DFT results

compound & symmetry & system & method & remark & result & lab value \\
\hline
Y6GaAs2Se3 & C2/m & neutral Ga interstitial, 36-atom cell, from the pure elements & LDA & doubtful: it includes the strain energy of another functional's geometry & formation energy 1.1 eV & - \\
rhodium palladium antimonide (Rh$_{2}$PdSb) & I4/mmm, no. 139 & - & r2SCAN & - & density of states N(E) averaged over approximately E$_{F}$ ± 0.4 eV 0.907 states/eV per atom & - \\
Ba-In-Bi compound Ba$_{3}$In$_{2}$Bi$_{4}$ & C2/m, no. 12 & - & r2SCAN & - & density of states N(E) averaged over approximately E$_{F}$ ± 0.2 eV 0.161 states/eV per atom & - \\
indium gallium arsenide (InGaAs$_{2}$) & Cmmm, no. 65 & - & HSE12s+SOC & - & theoretical bandgap energy 0.7 eV & Ga0.5In0.5As (alloy, F-43m): band gap = 0.81 eV \\
mercury zinc sulfide (HgZn$_{3}$S$_{4}$) & Pm, no. 6 & P$_{S}$ center (site 3 of 4), on 1 of 16 sublattice sites & PBEsol & - & theoretical maximum gap around the Fermi energy 1.118 eV; theoretical highest occupied to lowest unoccupied eigenvalue gap 0.000 eV & - \\
tin chloride (SnCl$_{2}$) & C2/m, no. 12 & V$_{Sn}^{0}$ center (6-fold site), 27 atoms/cell & HSE06 & - & theoretical highest occupied to lowest unoccupied eigenvalue gap 2.018 eV & - \\
zirconium tin sulfide (ZrSnS$_{4}$) & - & V$_{Zr}^{0}$ center in a sheet, 36 atoms/cell & HSE12s & doubtful & electron affinity χ 4.9 eV & - \\
PtSSe & P-3m1 & sheet, 1 layer & rVV10 & doubtful & electron affinity χ 5.1 eV & - \\